Computed values

formula & symmetry & method & result \\
\hline
Co1 Ga2 Ti2 & I4_1/amd & r2SCAN & magnitude of the Co quadrupole coupling constant 25.2 MHz; highest-frequency Co NQR line 5.40 MHz; principal EFG component V_zz at the Ga site 6.47 ×10²¹ V/m²; EFG asymmetry parameter η at the Ga site 0.87; magnitude of the Ga quadrupole coupling constant 26.7 MHz; highest-frequency Ga NQR line 15.0 MHz \\
Rb2MnSnBr6 & Fm-3m & r²SCAN+U+rVV10 & magnitude of the Br quadrupole coupling constant 158 MHz; highest-frequency Br NQR line 78.9 MHz \\
As2 Fe1 Ti6 & P-62m & r2SCAN & atomic volume 15.5 A^3/atom \\
Cs1 F6 Np1 Tl1 & P312 & r²SCAN+U & average atomic basin volume of cesium from Bader analysis 38.3 Å³; average atomic basin volume of thallium from Bader analysis 32.2 Å³; average atomic basin volume of neptunium from Bader analysis 17.0 Å³; average atomic basin volume of fluorine from Bader analysis 19.0 Å³ \\
Ag1 As1 O4 Zn1 & I-4 & r2SCAN & compression modulus 47 GPa \\
F6 Li2 Pu1 & P-31m & r²SCAN+U & absolute local spin moment on Pu including SOC 3.36 μ_B; total spin magnetic moment with spin-orbit coupling 3.84 μB per formula unit \\
Cu2Ag4Au5 & Pbam & r2SCAN & atomic volume 16.5 A^3/atom \\
C18H26N4NiO4 & P-1 & r²SCAN+rVV10 & E_form -0.25 eV per atom \\
Br1 Cl6 Os1 & C2/c & HSE06 & computed minimum direct band gap 1.79 eV \\
NdPtGa & Pnma & r2SCAN & real relative permittivity (n² − k²) at 633 nm -3.5; imaginary permittivity ε″ at 633 nm 12 \\
Ni5 Pt4 & I4/mmm & r2SCAN & Ni–Pt nearest-neighbor distance 2.51 angstrom; Ni–Ni nearest-neighbor distance 2.54 angstrom \\
C14H15O22S4Sc3 & P-1 & r²SCAN+rVV10 & elastic constant C44 33.6 GPa; elastic constant C55 13.1 GPa; elastic constant C66 16.5 GPa; elastic constant C14 -4.7 GPa; elastic constant C15 6.6 GPa; elastic constant C16 -4.0 GPa \\